First-principles data

According to r2SCAN, Zr23IrN12 [Pmm2, No. 25] has a heat of formation of -1.3 eV per atom.
At the r2SCAN level, Sr3SmRhO6 [R-3c, No. 167] (remark: 4f moments left out) shows a net spin moment of 0.0 Bohr magnetons per atom.
At the r2SCAN level, a (100)-oriented surface of Cu9Al27BiAs17Se18 [Pmm2, No. 25] (remark: may be polar) shows a γ_surf of 0.7 J m-2.
According to r2SCAN, with faces that a learned potential relaxed and DFT didn't, ScHfRu2 [Fm-3m, No. 225] has an E_form of a 5 nm particle from MLFF-relaxed slabs not re-relaxed in DFT of -0.412 eV per atom.
According to r2SCAN, Be as a dilute alloying solute in ScZr5N6 [C2/m, No. 12] has a solution energy of Be of 0.11 eV, an enthalpy of solution of Be at saturation of 1.45 eV and a misfit volume of Be of -4.2 Å3.
According to HSE06+D3, Pd8GeSe15O40 [P1] has a computed energy gap of 2.7 eV.
At the r2SCAN+rVV10 level, CaTb2Zn3 [P4/mmm, No. 123] (remark: 4f moments left out) shows a net spin moment of 0.0 Bohr magnetons per atom.
According to r2SCAN, S_i in Hf4N5 [I4/m, No. 87] (remark: with the framework broken) has a S–host binding energy for a single guest atom of -2.68 eV.